Task: estimate the r²SCAN+rVV10 result for the reaction HCl(g) → Cl(surface) + 1/2 H2(g) on Si(100) slab with Cl surface coverage of 10.2 atoms per square nanometre, built from the bare p(2×2) surface with buckled dimers (periodic surface cell, 1.18 nm² in area) (remark: this method missed its lab check on metals; a rebuilt layer, which a real surface needn't reach).
Answer: average ΔE of reaction over the coverage range from zero to the present coverage -1.42 eV

Q: What does transition-state theory on optB88-vdW//r²SCAN+rVV10 give for the reaction [C5H7O2]* + Ru(EtCp)2 → EtCp* + [C5H7O2]Ru(EtCp)* (Ru(EtCp)2 = bis(ethylcyclopentadienyl)ruthenium) at a full inhibitor layer of acetylacetone (enol) (bound by Hacac + OH* → C5H7O2* + H2O; 3.6 per nm²), less one molecule per cell, on amorphous Al₂O₃ with 7.2×10¹⁴ OH/cm² (1.11 nm² supercell, gas pressure 10 Pa) (remark: not checked against measurements; from a constrained structure, not a true saddle; one patch of a glass that a learned potential made; the slab has a lower form; with estimated vibrations)?
A: The log10 of the rate constant from the adsorbed state in s⁻¹ at 250 °C is -46.0.

Task: estimate the HSE06 on r²SCAN geometries result for an In atom (neighbours O at 2.07, 2.14, 2.16, 2.20, 2.28 and 2.60 Å; nearest metal Ga at 2.88 Å; 3.92 Å from the defect) at an O vacancy (charge +2; the missing O was bonded to 1 In, 1 Ga and 1 Zn; nearest metals Zn at 2.2 Å, Ga at 3.0 Å, Zn at 3.4 Å, In at 3.4 Å and Zn at 3.4 Å) in reduced-density amorphous InGaZnO₄ (ρ = 5.24 g cm⁻³) (remark: such values missed their lab check, which had only other elements; a learned potential made the glass; the structure isn't a minimum in HSE06; includes a lasting rearrangement of the glass; the sign means little, as η is near 1).
Answer: ¹¹⁵In NQCC (C_Q) -317 MHz and η_Q 0.94

Q: What does PBEsol give for a single Cu adatom at an A-type step on Cu(111) with Si in every other edge site (remark: the same calculation in r2SCAN+rVV10 missed its lab check on metal adatoms; the added element's arrangement is assumed)?
A: The adsorption energy of the adatom attached to the step from the lower terrace, free-atom reference (negative = bound) is -3.834 eV.

Q: What does rev-vdW-DF2 give for NH₂(ads) on Ru(101̄1) (slab area 0.93 × 10⁻¹⁴ cm² per cell)?
A: The work function of the adsorbate-covered surface at 15.1 per nm² is 3.50 eV and the mean net charge per adsorbate from Bader analysis, coverage 15.1 per nm² is -0.33 e.

Task: estimate the scalar-relativistic r²SCAN result for an isolated neutral W–Ir atom pair (different orbitals for different spins, lowest state found).
Answer: ⟨S^2⟩ at 0.45 Å separation 3.76, ⟨S^2⟩ at 0.5 Å separation 0.76, ⟨S^2⟩ at 0.6 Å separation 0.75, ⟨S^2⟩ at 0.7 Å separation 3.76, ⟨S^2⟩ at 0.8 Å separation 3.76 and ⟨S^2⟩ at 0.9 Å separation 3.76

Q: What does r2SCAN give for a zirconium atom occupying a gallium lattice site in zinc-blende gallium(III) phosphide (in the q = +1 charge state)?
A: The distance between Zr and its 4 nearest P neighbours is 2.51 Å and the Zr–P stretching force constant for the 4 nearest P neighbors is 9.1 eV/Å².

Task: estimate the r2SCAN result for an O atom (bonded to 3 In and 1 Zn; 3.13 Å from the defect) at interstitial H (charge -1; as H on metal; nearest metals Zn at 1.7 Å, In at 2.0 Å, Ga at 2.7 Å, In at 3.2 Å and In at 3.3 Å) in In-Ga-Zn oxide (amorphous, 2:1:1 metal atomic ratio) (remark: not checked against measurements; a learned potential made the glass; usually not the lowest form at this charge; without the cell's charged background, about 0.2 eV higher per unit of positive charge; with the core hole its sign may differ).
Answer: O 1s binding energy shift without final-state effects, relative to the O average in the defect-free film 0.00 eV and initial-state O 1s core-level binding energy shift relative to the same atom in the defect-free structure -0.11 eV

Q: What does LAK on r²SCAN geometries give for an O atom (bonded to 2 In and 1 Ga; 3.29 Å from the defect) at an O vacancy holding two H (charge +2; as one H on metal and a hydroxyl; the missing O was bonded to 3 In and 1 Ga; nearest metals Ga at 1.7 Å, In at 2.3 Å, In at 2.6 Å, In at 2.9 Å and In at 3.3 Å) in In-Ga-Zn oxide (amorphous, 3:1:1 metal atomic ratio) (remark: such values missed their lab check; a learned potential made the glass)?
A: The nuclear quadrupole coupling constant C_Q of ¹⁷O is 5.42 MHz.

Q: What does r²SCAN+rVV10 give for monoclinic (P21/c) Hf0.5Zr0.5O2 with Al on 6.25% of the cation sites and W on 3.12% of the cation sites (stress-free, one quasi-random Zr15Hf14Al2WO64 cell)?
A: The mean static relative permittivity at constant strain is 19.0, the lowest principal static κ at fixed strain is 15.6, the middle eigenvalue of the static dielectric tensor at fixed strain is 19.7 and the greatest principal value of the static relative permittivity tensor at zero strain change is 21.6.

Q: What does PBEsol give for an O vacancy in a stack of monoclinic HfO2(010) between Mo(110) electrodes with 5.6 more O per nm² (1.7 Å from the electrode's outer plane at interface 2, at a site bonded to 2 Hf + 2 Mo, 9.4×10¹³ per cm²) (remark: one site in one model)?
A: The number of electrons transferred from the defect to the electrode (Bader) is 0.81.

Task: estimate the r2SCAN result for an In atom (bonded to 5 O at 2.02 to 2.37 Å) in In-Ga-Zn oxide (amorphous, 10:1:1 metal atomic ratio) (defect-free, melt-quenched sample 3) (remark: such values missed their lab check, which had only other elements; a learned potential made the glass).
Answer: ¹¹⁵In NQCC (C_Q) -335 MHz and η_Q 0.15

Task: estimate the DD-PBE0 on r²SCAN+rVV10 geometries result for TiO₂:Si (rutile, 1 Si_Ti in 8 f.u.) ((110) epi layer, fully strained to IrO₂, sp. gr. C1m1) (remark: not checked against measurements; for one orientation of the dopants).
Answer: theoretical energy band gap 3.43 eV

Task: estimate the ωB97X-D3(BJ) result for gaseous CrOBr⁺ (triplet, cation of: bromooxochromium) (remark: a ground state's spin is unsure).
Answer: ZPE correction 0.108 eV

Task: estimate the r2SCAN result for a Zn atom (bonded to 4 O; 3.84 Å from the defect) at an O vacancy holding one H (charge +1; as H on metal; the missing O was bonded to 1 In and 2 Zn; nearest metals Zn at 1.9 Å, In at 2.0 Å, Zn at 2.0 Å, In at 3.2 Å and Zn at 3.3 Å) in a-In-Zn-O (cation ratio In:Zn = 1:2) (remark: such values missed their lab check; a learned potential made the glass).
Answer: ⁶⁷Zn NMR quadrupolar coupling parameter C_Q 20.6 MHz and η_Q 0.70

Q: What does r2SCAN give for slip by 1/3[-1-123] on (11-22) in CdSe (space group P63mc) (between atomic planes 1.39 Å apart) (remark: not checked against measurements)?
A: The unstable stacking fault energy γ_usf with relaxation only normal to the slip plane is 862 mJ/m², the normalised shear displacement at the peak of the γ-line, out-of-plane relaxation only is 0.75 and the peak restoring shear stress from the GSFE curve, normal-only relaxation is 7.17 GPa.